DFT results

| Compound | Space group | Case | Functional | Remark | Result |
|---|---|---|---|---|---|
| quartz (SiO<sub>2</sub>) | P3<sub>2</sub>21, no. 154 | Cu-Sn pair (Cu<sub>i</sub>–Sn<sub>Si</sub>), charge +2, spin 1/2, about C1 symmetry, nucleus: O with 1 Si at 1.67 Å, 1 Sn at 1.97 Å and 1 Cu at 2.09 Å, 2.09 Å from the atom with the most spin | PBEsol on HSE06 geometries | - | Fermi contact hyperfine coupling a<sub>iso</sub> of ¹⁷O -35.2 MHz; ¹⁷O anisotropic hfi parameter (A∥ − a)/2 -11.6 MHz; ¹⁷O nuclear quadrupole coupling e²Qq/h 5.60 MHz; spin-up minus spin-down electron count in the atom's Voronoi cell 0.068 electrons |
| ordered Hf<sub>0.5</sub>Zr<sub>0.5</sub>O<sub>2</sub> | Pc, no. 7 | Fe dopant on a Hf site (Fe<sub>Hf</sub>), polar orthorhombic phase, Hf and Zr in alternate (001) planes, charge +1, spin 5/2, about C1 symmetry, nucleus: O with 1 Fe at 2.16 Å, 1 Hf at 2.29 Å and 1 Zr at 2.33 Å, 2.16 Å from the atom with the most spin | DD-PBE0 on HSE06 geometries | a lower, rearranged state exists | Fermi contact hyperfine coupling a<sub>iso</sub> of ¹⁷O -18.3 MHz; ¹⁷O anisotropic hfi parameter (A∥ − a)/2 -23.4 MHz; ¹⁷O nuclear quadrupole coupling e²Qq/h -13.5 MHz; spin-up minus spin-down electron count in the atom's Voronoi cell 0.917 electrons |
| HfO<sub>2</sub> | Pca2<sub>1</sub>, no. 29 | O-Zr pair (O<sub>i</sub>–Zr<sub>Hf</sub>), charge -1, spin 1/2, about C1 symmetry, nucleus: O with 3 Hf at 2.05 to 2.15 Å, 2.48 Å from the atom with the most spin | DD-PBE0 on HSE06 geometries | this charge is never the stable one; the electron may be partly the host's own | Fermi contact hyperfine coupling a<sub>iso</sub> of ¹⁷O -5.91 MHz; ¹⁷O anisotropic hfi parameter (A∥ − a)/2 -5.37 MHz; ¹⁷O nuclear quadrupole coupling e²Qq/h 1.96 MHz; spin-up minus spin-down electron count in the atom's Voronoi cell 0.029 electrons |
| hexagonal La2O3 | P-3m1 | Ge on La's site next to Y on La's site, charge 0, spin 1/2, about Cs symmetry, nucleus: O with 1 Ge at 1.93 Å and 3 La at 2.51 to 2.53 Å, 1.93 Å from the atom with the most spin, mean of 2 alike | r2SCAN on HSE06 geometries | this charge is never the stable one; in a test radical the isotropic part was over 25% off the all-electron value | Fermi contact hyperfine coupling a<sub>iso</sub> of ¹⁷O -103 MHz; ¹⁷O anisotropic hfi parameter (A∥ − a)/2 -19.6 MHz |
| monoclinic ZrO<sub>2</sub> | P2<sub>1</sub>/c, no. 14 | Si-N pair (Si<sub>Zr</sub>–N<sub>O</sub>), charge +2, spin 1/2, on the O site with 3 Zr at a mean 2.09 Å, about C1 symmetry, nucleus: O with 3 Zr at 2.05 to 2.13 Å, 2.66 Å from the atom with the most spin | PBEsol on HSE06 geometries | - | Fermi contact hyperfine coupling a<sub>iso</sub> of ¹⁷O -12.2 MHz; ¹⁷O anisotropic hfi parameter (A∥ − a)/2 -3.44 MHz; ¹⁷O nuclear quadrupole coupling e²Qq/h -0.94 MHz; spin-up minus spin-down electron count in the atom's Voronoi cell 0.024 electrons |
| theta-Al2O3 | C2/m | F on O's site next to interstitial H, charge +1, spin 1/2, on the O site with 3 Al at a mean 1.83 Å, about C1 symmetry, nucleus: O with 1 H at 1.44 Å and 3 Al at 1.79 to 1.94 Å, 1.44 Å from the atom with the most spin | DD-PBE0 on HSE06 geometries | this charge is never the stable one | Fermi contact hyperfine coupling a<sub>iso</sub> of ¹⁷O -170 MHz; ¹⁷O anisotropic hfi parameter (A∥ − a)/2 -36.9 MHz; ¹⁷O nuclear quadrupole coupling e²Qq/h 1.05 MHz; spin-up minus spin-down electron count in the atom's Voronoi cell 0.224 electrons |
| beta-Ga2O3 | C2/m | C on O's site next to Cl on O's site, charge 0, spin 1/2, on the O site with 3 Ga at a mean 1.91 Å and the O site with 4 Ga at a mean 2.01 Å, about Cs symmetry, nucleus: O with 3 Ga at 1.83 to 1.96 Å, 2.98 Å from the atom with the most spin, mean of 2 alike | PBEsol on HSE06 geometries | this charge is never the stable one | Fermi contact hyperfine coupling a<sub>iso</sub> of ¹⁷O -23.2 MHz; ¹⁷O anisotropic hfi parameter (A∥ − a)/2 -7.08 MHz; ¹⁷O nuclear quadrupole coupling e²Qq/h 5.35 MHz; spin-up minus spin-down electron count in the atom's Voronoi cell 0.044 electrons |
| bixbyite In<sub>2</sub>O<sub>3</sub> | Ia-3, no. 206 | F-Mo pair (F<sub>i</sub>–Mo<sub>In</sub>), charge +1, spin 1/2, on the In site with 6 O at a mean 2.19 Å, about C1 symmetry, nucleus: O with 1 Mo at 1.94 Å and 3 In at 2.27 to 2.31 Å, 1.94 Å from the atom with the most spin | DD-PBE0 on HSE06 geometries | - | Fermi contact hyperfine coupling a<sub>iso</sub> of ¹⁷O -1.09 MHz; ¹⁷O anisotropic hfi parameter (A∥ − a)/2 -7.70 MHz; ¹⁷O nuclear quadrupole coupling e²Qq/h 2.84 MHz; spin-up minus spin-down electron count in the atom's Voronoi cell 0.046 electrons |